First-principles data

r2SCAN on r2SCAN+rVV10 geometries gives a free-standing (010) film of 6 cation layers cut from polar orthorhombic (Pca21) Hf0.5Zr0.5O2 (polar axis c, Hf and Zr in alternate planes, 2×1 cell, bare, doped with 2 N for O and 1 O vacancy per 53 Å² cell, dopants in the second cation layer) (remark: the same calculation in r2SCAN+rVV10 missed its lab check; the doped film is only metastable with the dopants in the middle; includes a rearrangement of a face with the dopants in the middle) a segregation energy from the film's middle (negative if favorable) of -0.116 eV per N.
r2SCAN+rVV10 predicts that a free-standing (100) film of 6 cation layers cut from polar orthorhombic (Pca21) ZrO2 (polar axis c, 1×2 cell, bare, doped with 1 N for O and 1 F for O per 51 Å² cell, dopants in the second cation layer) (remark: this method missed its lab check; the doped film is only metastable; the doped film is only metastable with the dopants in the middle) has a segregation energy from the film's middle (negative if favorable) of -0.112 eV per N.